First-principles data

We ran B3LYP-D4/C-PCM with no outer waters on aqueous [VOF4(OH)]²⁻ (octahedral, singlet) and found that its maximum harmonic vibrational wavenumber is 3728 1/cm.
We ran B3LYP-D4/C-PCM with no outer waters on [CoCl(H2O)5]⁺ dissolved in water (octahedral, quartet) and found that its maximum harmonic vibrational wavenumber is 3830 1/cm.
We ran B3LYP-D4/C-PCM with no outer waters on [PbF3]⁻(aq) (trigonal pyramidal, singlet) and found that its maximum harmonic vibrational wavenumber is 359 1/cm.
When [Cu(NH3)(OH)(H2O)3]⁺ dissolved in water (square pyramidal, doublet) is calculated with B3LYP-D4/C-PCM with no outer waters, the maximum harmonic vibrational wavenumber is 3840 1/cm.
We ran B3LYP-D4/C-PCM with no outer waters on [TiO(C2H3O2)(H2O)4]⁺ dissolved in water (distorted pentagonal bipyramidal, singlet, ligand bound by 2 carboxyl O; ligand, in any protonation state: acetate) and found that its maximum harmonic vibrational wavenumber is 3839 1/cm.
When the uncharged aqueous species [Pb(OH)2(H2O)2] (distorted seesaw, singlet) is calculated with B3LYP-D4/C-PCM with no outer waters, the maximum harmonic vibrational wavenumber is 3836 1/cm.
We ran B3LYP-D4/C-PCM with no outer waters on [Sr(H2PO4)(H2O)7]⁺ dissolved in water (square antiprismatic, singlet, ligand bound by 1 phosphoryl O, protonated at phosphoryl O ×2; ligand, in any protonation state: phosphate) and found that its maximum harmonic vibrational wavenumber is 3850 1/cm.
We ran B3LYP-D4/C-PCM with no outer waters on the aqueous [Ge(HPO4)(OH)4]²⁻ ion (trigonal bipyramidal, singlet, ligand bound by 1 phosphoryl O, protonated at phosphoryl O; ligand, in any protonation state: phosphate) and found that its maximum harmonic vibrational wavenumber is 3804 1/cm.
We ran B3LYP-D4/C-PCM with no outer waters on the uncharged aqueous species [Hf(C3H4O3)(OH)2(H2O)3] (pentagonal bipyramidal, singlet, ligand bound by 1 alcohol O and 1 carboxyl O; ligand, in any protonation state: L-lactate) and found that its maximum harmonic vibrational wavenumber is 3855 1/cm.
We ran B3LYP-D4/C-PCM with no outer waters on [Zr(OH)3(H2O)3]⁺ dissolved in water (distorted octahedral, singlet) and found that its maximum harmonic vibrational wavenumber is 3834 1/cm.
When [Ni(HO2)3(H2O)3]⁻(aq) (octahedral, triplet, ligand bound by 3 O, protonated at O ×3; ligand, in any protonation state: peroxide) is calculated with B3LYP-D4/C-PCM with no outer waters, the maximum harmonic vibrational wavenumber is 3828 1/cm.
We ran B3LYP-D4/C-PCM with no outer waters on aqueous [B(C2O4)(OH)(H2O)] (tetrahedral, singlet, ligand bound by 2 carboxyl O; ligand, in any protonation state: oxalate) and found that its maximum harmonic vibrational wavenumber is 3811 1/cm.